- gaseous HfF2, name: hafnium difluoride: ωB97X-D3(BJ) harmonic wavenumber (mode 1 of 3 in ascending order) 91 cm-1, harmonic wavenumber (mode 2 of 3 in ascending order) 650 cm-1, harmonic wavenumber (mode 3 of 3 in ascending order) 658 cm-1
- wurtzite AlN with Mg on 8.33% of the cation sites and Hf on 8.33% of the cation sites, (0001) film at -3% biaxial strain, one quasi-random Al40Mg4Hf4N48 cell: r2SCAN+rVV10 mean Bader charge of Al 2.50 e, mean Bader charge of Mg 1.69 e, mean Bader charge of Hf 2.30 e, mean Bader charge of N -2.42 e
- otherwise clean Si(001)-2×1, reaction PCl2* → PCl* + Cl* (decomposition of an adsorbed fragment; the group's Cl moves to a surface Si atom that is two bonds from its site, and its P atom bonds to a surface Si atom that is two bonds from its site) at the two atoms of one dimer (Si-PCl2 and Si-Cl), 2.36 nm² cell: rev-vdW-DF2//r2SCAN+rVV10 (remark: not checked against measurements; a bare dimer is flat rather than buckled in some state) reaction energy -0.69 eV, reaction energy (to the product, at the best site found) -1.14 eV
- ZnO, migration of the N_O–V_O pair, path: the lowest for long-range travel within one plane, charge +1: r²SCAN (remark: a rival form or path lies close; not checked against measurements) lowest principal value of the saddle's elastic dipole less the ground state's orientation average (positive if it expands the crystal) -4.5 eV, middle principal value of the saddle's elastic dipole less the ground state's orientation average (positive if it expands the crystal) 0.4 eV, highest principal value of the saddle's elastic dipole less the ground state's orientation average (positive if it expands the crystal) 5.2 eV
- unmodified anatase TiO2(101), etch step *TiF2 + HF(g) → *TiF2-F + H (on 1 O) (HF splitting its H-F bond; once the site has reacted with 2 HF), surface unit cell of 1.16 nm²: HSE06-D3(BJ)//r2SCAN+rVV10 (remark: not checked against measurements; other bonds change too) energy of the same dissociation (from the separated reactants to its lowest product found, which may be bonded otherwise than in the equation) -1.14 eV
- H_i in a-In-Ga-O (In:Ga = 1:1), charge state q = +1, hydroxyl with r(O–Ga) = 2.15 Å, r(O–In) = 2.16, 2.35 Å and r(H···O) = 2.12 Å to the next O: r²SCAN (remark: a learned potential made the glass; this method's wavenumbers just missed their lab check) harmonic O-H stretch wavenumber 3501 cm-1, O-H bond length 0.979 Å, Bader charge of H 0.61 e
- gas-phase electron-impact dissociative ionization e + SiH3(OCH2CF3) → SiH3⁺ + OCH2CF3 + 2e: CCSD(T)//ωB97X-D3(BJ) (remark: not checked against measurements) thermochemical threshold energy at 0 K 12.90 eV
- pristine TiN (100) facet, F atom (bonded to W; one of 2 alike) of intact adsorbed WF6, areal coverage of 0.86 per square nanometer: PBEsol ΔSCF on r2SCAN+rVV10 geometries (remark: not checked against measurements) core-level F 1s binding-energy shift (relative to F bonded to W in gaseous WF6, after adding the adsorbate-free surface's work function) -6.66 eV
- a regular Si-O bond near the interface of SiO2 on Si0.75Ge0.25(001) strained to Si, 0.6 Å into the Si0.75Ge0.25 from interface 1, total charge 0, reaction: Si-O + H2O → Si-OH + H-O: HSE (remark: one path at one site in one model; the products have a lower arrangement; not checked against measurements) reverse barrier 0.25 eV, reaction energy (final less initial state) 1.33 eV
- two-atom system of uncharged Cd and Os in free space, lowest-lying state found, rV(r)/(Z_1Z_2) in atomic units: scalar-relativistic r2SCAN (remark: not checked against measurements; lacks spin-orbit coupling, which matters here) screening function (1.1 Å apart) 0.00366, screening function (1.2 Å apart) 0.00259, screening function (1.3 Å apart) 0.00184, screening function (1.4 Å apart) 0.00131, screening function (1.5 Å apart) 0.000932, screening function (1.6 Å apart) 0.000652
- a-Si2N2O (NH2: 1.7 nm⁻², OH: 3.4 nm⁻², NH: 3.4 nm⁻²), reaction O-H* + PCl3 → O-PCl2* + HCl, in-plane cell area 1.18 nm², pressure of the gas 10 Pa: transition-state theory on rev-vdW-DF2//r2SCAN+rVV10 (remark: this method missed its lab check on sticking probabilities; its edge-sharing tetrahedra may be unusually reactive; one patch of a glass that a learned potential made; the adsorbed by-product has given its proton to another atom; the slab has a lower form; with estimated vibrations) log10 of the net rate per site in s⁻¹, ignoring competing reactions (150 °C) -7.2, log10 of the net rate per site in s⁻¹, ignoring competing reactions (250 °C) -6.1, log10 of the net rate per site in s⁻¹, ignoring competing reactions (350 °C) -5.2, log10 of the net rate per site in s⁻¹, ignoring competing reactions (450 °C) -4.7
- a-Ta2O5 with a surface OH coverage of 4.7 per nm², reaction [C2H5O]* + Hf(NMe2)4 → NMe2* + [C2H5O]Hf(NMe2)3 (Hf(NMe2)4 = tetrakis(dimethylamido)hafnium) at a full inhibitor layer of ethanol (bound by EtOH + OH* → C2H5O* + H2O; 4.7 per nm²), in-plane cell area 1.27 nm², pressure of the gas 10 Pa: transition-state theory on HSE06-D3(BJ)//r2SCAN+rVV10 (remark: not checked against measurements; from a constrained structure, not a true saddle; in the adsorbed product the ligand only bridges to the surface; one patch of a glass that a learned potential made; the products lie above the transition state; the slab has a lower form; with estimated vibrations) log10 of the reverse rate constant in s⁻¹ (250 °C) 3.6
- the Σ35 (513)[11-2] symmetric tilt grain boundary in fcc Au: LAK + Landauer transport (remark: the same calculation in r2SCAN missed its lab check) specific resistance 0.189 fΩ m², mean electron reflection probability 14.4 %, Landauer conductance per area 0.7622 ×10¹⁵ S/m²
- gas-phase reaction PEt3 + HF → PEt2F + C2H6: CCSD(T)//PBE0-D3(BJ) reaction enthalpy at 298 K -55.3 kJ/mol
- 4H-SiC (space group P63mc), F on C's site next to N on C's site, 4H polytype, charge +1, spin 1/2, on the hexagonal site of C and the quasi-cubic site of C, about C1 symmetry, nucleus: F with 1 Si at 1.61 Å, part of the defect, 2.24 Å from the atom with the most spin: PBEsol on HSE06 geometries (remark: this charge is never the stable one) net spin on the atom (in its Voronoi cell) 0.047 electrons
- hcp Ca: GGA-PBEsol (remark: not checked against measurements) product ρλ of resistivity and mean free path (constant mean free path, along a) 26.0 ×10⁻¹⁶ Ω m², product ρλ of resistivity and mean free path (constant mean free path, along c) 15.5 ×10⁻¹⁶ Ω m², product ρλ of resistivity and mean free path (constant mean free path, averaged over directions) 21.2 ×10⁻¹⁶ Ω m²